Computed values

formula  space group  case  measured  theory  long-wave refractive index by DMFT
trirutile Ta$_2$VO$_6$  -  u: 4.0, double counting: following, bands: r2scan, kelvin: 600, wavelength: 633  -  r²SCAN+DMFT at 600 K with U = 4 eV and no U on the anions, paramagnetic, at long wavelengths  2.35
Pr$_2$Fe$_2$O$_3$Te$_2$  I4/mmm, tetragonal  double counting: following, bands: pbesol, kelvin: 600, wavelength: 633  -  PBEsol+DMFT at 600 K with no U on the anions, paramagnetic, at long wavelengths  2.83
rhombohedral bismuth ferrite  -  double counting: following, bands: pbesol, kelvin: 600, wavelength: 633  BiFeO3 (R3c): refractive index 3.22 (at 600 nm, 298 K, polycrystalline film, graded-index model, spectroscopic ellipsometry)  PBEsol+DMFT at 600 K with no U on the anions, paramagnetic, at long wavelengths  2.49
chromia (Cr$_2$O$_3$)  Pbca, orthorhombic  -  Cr2O3 (hexagonal, R-3c): refractive index 2.55  r²SCAN+DMFT at 600 K with no U on the anions, paramagnetic, at long wavelengths  2.52
Mn$_2$PtO$_6$  Pnnm, orthorhombic  -  -  PBEsol+DMFT at 600 K with no U on the anions, paramagnetic, at long wavelengths  3.24
MgFe$_2$PdO$_6$  R3, rhombohedral  double counting: following, bands: pbesol, kelvin: 600, wavelength: 633  -  PBEsol+DMFT at 600 K with no U on the anions, paramagnetic, at long wavelengths  3.01
LiCa$_2$NiN$_2$  P4$_2$/mnm, tetragonal  -  -  r²SCAN+DMFT at 600 K with no U on the anions, paramagnetic, at long wavelengths  2.79
YNiO3  P21/c  double counting: following, bands: r2scan, kelvin: 600, wavelength: 633  -  r²SCAN+DMFT at 600 K with no U on the anions, paramagnetic, at long wavelengths  3.85
VO  C2/m  -  -  r²SCAN+DMFT at 600 K with no U on the anions, paramagnetic, at long wavelengths  2.55
Cr3O4  I41/amd  double counting: fixed, bands: r2scan, kelvin: 600, wavelength: 633  -  r²SCAN+DMFT at 600 K with no U on the anions and a fixed double counting, paramagnetic, at long wavelengths  2.76
nickel(III) oxide (Ni$_2$O$_3$)  R-3, rhombohedral  double counting: following, bands: r2scan, kelvin: 600, wavelength: 633  -  r²SCAN+DMFT at 600 K with no U on the anions, paramagnetic, at long wavelengths  4.70
Ni$_5$Ti$_3$O$_{12}$  R3, rhombohedral  double counting: following, bands: r2scan, kelvin: 600, wavelength: 633  -  r²SCAN+DMFT at 600 K with no U on the anions, paramagnetic, at long wavelengths  2.62
MnPdO$_4$  P2/c, monoclinic  double counting: following, bands: pbesol, kelvin: 600, wavelength: 633  -  PBEsol+DMFT at 600 K with no U on the anions, paramagnetic, at long wavelengths  4.04
LiFePtO$_4$  Imma, orthorhombic  double counting: following, bands: pbesol, kelvin: 600, wavelength: 633  -  PBEsol+DMFT at 600 K with no U on the anions, paramagnetic, at long wavelengths  2.32
copper chromium disulfide (CuCrS$_2$)  R-3m, rhombohedral  -  -  r²SCAN+DMFT at 600 K with no U on the anions, paramagnetic, at long wavelengths  3.21
LiPdCrO4  P2/m  -  -  r²SCAN+DMFT at 600 K with no U on the anions, paramagnetic, at long wavelengths  2.67